Calculated properties

- transition state for the gas-phase silylation reaction SiCl4 + SiH4 → SiH3SiCl3 + HCl, singlet path: ωB97X-D3(BJ) r(H–Cl) for the bond being formed 1.68 angstrom, MBO(H···Cl) for the bond being formed 0.30
- gas-phase association complex of MoCl5 and Si(NH2)(OSiH3)3 preceding formation of Mo(NHSi(OSiH3)3)Cl4 with loss of HCl, doublet; second reactant: a molecular model of an amino group on oxide; surface modeled: silicon oxynitride: ωB97X-D3(BJ) H–Cl separation for the bond created by the reaction 2.63 angstrom, Mayer bond order (MBO) of the H–Cl bond created during the reaction 0.00